DFT results

* O4 Ti1 W1 in Cmmm, +2% [001] uniaxial strain: PBEsol density of states within about 0.2 eV of the Fermi energy 0.619 states/eV per atom, strain energy E_s 3.716 meV atom⁻¹, uniaxial stress (+ tensile, − compressive) 5.593 GPa
* Ge1 Ni1 Pd1 Si1 in P21/m: PBE density of states within about 0.2 eV of the Fermi energy 0.364 states/eV per atom
* Pd2 Si1 in Fm-3m: r2SCAN density of states within about 0.2 eV of the Fermi energy 0.562 states/eV per atom, average Fermi velocity 5.805 10⁵ m/s
* Bi1 S4 V1 in P2/m, (100)-plane biaxial strain: +2%: LDA density of states within about 0.2 eV of the Fermi energy 0.383 states/eV per atom
* La2 Ni1 O6 Si1 in P4/mmm: PBEsol (remark: not the ground state) density of states within about 0.2 eV of the Fermi energy 0.163 states/eV per atom, spin polarisation near the Fermi level -59.76 %, maximum local spin moment 0.375 μ_B
* C1 Ga1 Sn1 V1 in P3m1: PBE density of states within about 0.2 eV of the Fermi energy 0.598 states/eV per atom, average Fermi velocity 2.696 10⁵ m/s, spin polarisation near the Fermi level 19.13 %, maximum local spin moment 0.297 μ_B
* Cd1 H4 Pb1 in P4/mmm, under 8 GPa: r2SCAN density of states within about 0.2 eV of the Fermi energy 0.071 states/eV per atom
* As1 Br1 Cd2 in P-6m2: rev-vdW-DF2 density of states within about 0.2 eV of the Fermi energy 0.258 states/eV per atom, average Fermi velocity 4.340 10⁵ m/s
* LiRhAl2 in Fm-3m: PBEsol density of states within about 0.2 eV of the Fermi energy 0.366 states/eV per atom, average Fermi velocity 8.132 10⁵ m/s
* C1 N4 Zr5 in C2/m: PBEsol density of states within about 0.2 eV of the Fermi energy 0.303 states/eV per atom
* Ge2Al2Se5 in P-3m1: WC (remark: doubtful) density of states within about 0.2 eV of the Fermi energy 0.044 states/eV per atom
* C1b MnCoSb: PBE (remark: doubtful) density of states within about 0.2 eV of the Fermi energy 0.880 states/eV per atom, spin polarisation near the Fermi level 6.55 %
* C15 YIr2: PW91 density of states within about 0.2 eV of the Fermi energy 0.603 states/eV per atom
* YNi5 in P6/mmm, +3% biaxial strain in the (0001) plane, other dimensions held: WC density of states within about 0.2 eV of the Fermi energy 1.083 states/eV per atom, spin polarisation near the Fermi level -26.64 %, maximum local spin moment 0.366 μ_B
* hexagonal Ni2In in P63/mmc: AM05 (remark: doubtful) density of states within about 0.2 eV of the Fermi energy 0.626 states/eV per atom
* Ag4 Ni3 in I4/mmm: LDA density of states within about 0.2 eV of the Fermi energy 0.909 states/eV per atom, spin polarisation near the Fermi level -40.19 %, maximum local spin moment 0.514 μ_B
* Cd4 S1 Se3 in Pmmm: PBEsol (remark: doubtful) density of states within about 0.2 eV of the Fermi energy 0.158 states/eV per atom
* C1 N1 Nb2 W2 in P4mm: PBE density of states within about 0.2 eV of the Fermi energy 0.354 states/eV per atom
* Ge1 Mo1 Si5 W2 in Fmm2, (001)-plane biaxial strain: +2.4%: PW91 (remark: doubtful) density of states within about 0.2 eV of the Fermi energy 0.090 states/eV per atom
* Mo1 N5 Zr4 in R-3m: PBE (remark: doubtful) density of states within about 0.2 eV of the Fermi energy 0.465 states/eV per atom
* Ta2Si in I4/mcm, +1.5% biaxial strain in the (100) plane: PBE density of states within about 0.2 eV of the Fermi energy 0.548 states/eV per atom
* Au1 Li1 Sb1 in P4/nmm, (100)-plane biaxial strain: -3%: PBEsol density of states within about 0.2 eV of the Fermi energy 0.464 states/eV per atom, strain energy E_s 10.70 meV atom⁻¹, ⟨σ_∥⟩ (tension positive) -2.667 GPa
* B2 C2 In1 Na1 in P-3m1, under 6 GPa: PBEsol density of states within about 0.2 eV of the Fermi energy 0.219 states/eV per atom
* Co1 Si2 Sr1 in I4/mmm, under 4 GPa: PBEsol density of states within about 0.2 eV of the Fermi energy 0.442 states/eV per atom